DFT results

According to r²SCAN+rVV10, RuSb (Pnma, #62) has a density of 10.11 g/cm³, an energy above competing phases of 64 meV/atom, a cohesive energy of 4.90 eV/atom and a states at Fermi level of 0.94 per eV per atom. At the DFT-r2SCAN level, MnFeSi₂ (P2₁, #4) shows a shear modulus of 118 GPa and a Young's modulus of 294 GPa. At the DFT-r2SCAN level, a (100)-oriented Ag₅GeO₄ surface (P2₁/c, #14) shows a surface energy of 0.65 J/m². According to r²SCAN+rVV10, a (0001)-oriented CdSn₂As₂ surface (R3̄m, #166) has a work function of 4.48 eV.